Computed values

hydroxylated monoclinic HfO₂(001) slab carrying 7.6 bridging OH groups per square nanometer, band of the bend of OH bonded to two Hf (the 2nd highest in wavenumber of 4 such; one mode per cell) at the reacting site after the step O-H* + HfCl4 → O-HfCl3* + HCl, 1.1 nm² cell by PBEsol (remark: not checked against measurements; the product may have lower forms; rough, from few k-points) → in-plane infrared intensity Ix + Iy per cell 200 km/mol
gas-phase proton-transfer reaction TaF₅ + CH₃SH → Ta(CH₃S)F₄ + HF by PW6B95-D3(BJ)//ωB97X-D3(BJ) (remark: the same calculation in ωB97M-V missed its lab check on transition metals' reaction enthalpies) → enthalpy change from reactants to products at 298 K 58.4 kJ mol⁻¹
amorphous In-Ga-Zn-O (In:Ga:Zn = 2:3:1), O atom (bonded to 2 In, 1 Ga and 1 Zn; 2.88 Å from the defect) at an O vacancy (charge 0; the missing O was bonded to 1 In and 2 Ga; nearest metals Ga at 1.6 Å, In at 1.7 Å, Ga at 2.2 Å, Zn at 2.9 Å and In at 3.1 Å) by LAK on r2SCAN geometries (remark: such values missed their lab check; a learned potential made the glass; the sign means little, as η is near 1) → electric quadrupole coupling constant C_Q of the O-17 nucleus 2.06 MHz
otherwise clean InP(111)A-2×2, reaction Cl* + H* → HCl(g) (recombinative desorption) at two bonded surface atoms (In-Cl and P-H), 1.80 nm² cell by rev-vdW-DF2//r2SCAN+rVV10 (remark: r2SCAN+rVV10 missed its lab check on barriers) → activation energy 1.06 eV, reverse reaction barrier relative to the adsorbed product state 0.14 eV, ΔE‡_overall, largest rise from any state to a subsequent one, desorption step included 1.23 eV
Cl on O's site in amorphous Ga-Zn oxide (Ga:Zn = 5:1), at an O site originally bonded to Ga at 1.86 Å, Ga at 1.86 Å, Ga at 1.95 Å by HISS (remark: a learned potential made the glass; not checked against measurements; one site in one model; one of its charges may have a lower form; the ion has left its site, so it's more like an interstitial near a neutral vacancy; includes a lasting rearrangement of the glass) → transition level (-/+) below Ec 0.25 eV
amorphous In-Ga-Zn-O (In:Ga:Zn = 3:2:1), O atom (bonded to 2 In, 1 Ga and 1 Zn; 3.35 Å from the defect) at interstitial H (charge +1; as a hydroxyl; nearest metals In at 2.4 Å, In at 2.6 Å, Ga at 3.0 Å, In at 3.1 Å and In at 3.3 Å) by HSE06 on r2SCAN geometries (remark: such values missed their lab check; a learned potential made the glass) → electric quadrupole coupling constant C_Q of the O-17 nucleus -3.04 MHz
SiHCl₃(ads) on the mixed Ni–Si termination of NiSi(010) (unit cell edges b < a < c) by rev-vdW-DF2 (remark: some starts fell apart, so it may be short-lived) → vibrational zero-point energy change accompanying adsorption -0.03 eV, net Bader charge of the adsorbate -0.93 e, Δφ on adsorption at 1.16 nm² per adsorbate 0.23 eV, top harmonic vibrational frequency of the adsorbed species 1370 cm-1
O monovacancy near the interface of ZnO(112̄0) capped with amorphous Al₂O₃, 3.9 Å into the ZnO from interface 2, at a site bonded to 4 Zn by HISS (remark: one site in one model; the same calculation in HSE06 missed its lab check) → effective correlation energy U (negative for negative-U behavior), charge state +1 -0.49 eV
thermal (plasma-free) ALD of W on W(110), WOCl₄ + N₂H₄ chemistry, doses: 10 Pa for 2 s then 100 Pa for 10 s, with 5 s purges by a mean-field microkinetic model on rev-vdW-DF2 (worse than guessing on published processes) (remark: this model missed its lab check; saturation is unsure, as dense layers rebuild the surface; no growth of W, with solid WCl3 favoured; that may be false, as this functional puts deposition too far uphill) → net GPC (W, 200 °C) 0.00 atoms/nm²
neutral Ge–Si bond hydrolysis in Ge(SiH₃)(OH)₂–SiH₃ (SiGe cluster model) in water, 2 further explicit waters, in pure water, a second alternative to the lowest path found, direct path with no adduct by ωB97M-V/SMD//B3LYP-D4 (remark: this method missed its lab check; ωB97M-V's barriers for Ge and SiGe are far above those from measured etch rates) → Gibbs free energy barrier at 25 °C (largest rise from the reactants or any preceding minimum) 165.4 kJ mol⁻¹
gas-phase ion-pair formation e⁻ + GaH2(NMe2) → GaH2⁻ + NMe2⁺ (rearranged) + e⁻ by ωB97M-V//ωB97X-D3(BJ) (remark: not checked against measurements) → thermochemical threshold at 0 K 7.98 eV
clean (110) face of GaSb, neutral As atom on Sb's site, 1.58 nm² cell by RPBE//r2SCAN+rVV10 (remark: r2SCAN+rVV10 missed its lab check) → total-energy difference E_surface layer − E_6th layer 0.11 eV, segregation energy, 6th atomic layer → 2nd atomic layer (negative = favourable) -0.02 eV, total-energy difference E_3rd layer − E_6th layer 0.06 eV, ΔE_seg (L6 → L4), <0 favourable -0.01 eV
rearranged form of amorphous Si3N4 with NH2 and NH, one impact of a neutral 25 eV He atom, incident along the normal, on a line that passes 1.12 Å from N 4.2 Å below the top and 0.41 Å from Si 5.2 Å below the top, slab at 0 K, depths below the host's highest atom, negative above it by r2SCAN molecular dynamics (remark: the pseudopotentials make the closest collision's repulsion too low; one trajectory, not a mean; a learned potential made the glass) → nearest-neighbor distance of the projectile at t = 0.4 fs 2.84 Å, nearest-neighbor distance of the projectile at t = 2.2 fs 2.46 Å, nearest-neighbor distance of the projectile at t = 4.1 fs 2.20 Å, nearest-neighbor distance of the projectile at t = 6 fs 2.12 Å, nearest-neighbor distance of the projectile at t = 7.9 fs 2.24 Å, nearest-neighbor distance of the projectile at t = 9.8 fs 2.12 Å
low quartz (silicon(IV) oxide), phosphorus-on-silicon substitution paired with a tin-on-silicon substitution, net spin 1 μB at charge 0 and 0 μB at charge -1, in a metastable form at charge -1 by HISS + one-dimensional multiphonon theory with HSE06 coupling (remark: such values missed their lab check badly, and real capture can be far faster) → electron capture cross section by direct multiphonon emission at 300 K for the defect in charge state 0 1.6e-16 cm²
(0001) surface of AlN with three quarters of the outermost aluminum atoms bonded to NH₂ and the remainder to NH₃, band of the Al-N stretch of NH3 bonded to Al (mixed with the motion of the slab's own bonds; wag of NH2 bonded to Al; 5 modes per cell), 1.0 nm² cell by rev-vdW-DF2 (remark: not checked against measurements; the slab has an unscreened polarization field) → integrated IR absorption intensity per cell, polarised along the surface normal 4.1 km/mol
clean Ti(0001), F atom (in C5HF4O2; bonded to C; one of 4 alike) of reacted hexafluoroacetylacetone (enol) (split into C5HF4O2 (on Ti), 2 × F (on Ti) and H (on Ti)), coverage 0.84 per nm² by r2SCAN+rVV10 (remark: other products may be lower) → interatomic distance between bonded F and C atoms 1.32 Å, height z (z = 0 at the top heavy atom of the adsorbate-free surface) 3.5 Å